Computed values

| formula | system | method | ionization potential [eV] |
|---|---|---|---|
| HfO2 | nanosheet | DFT-PBE | 7.88 |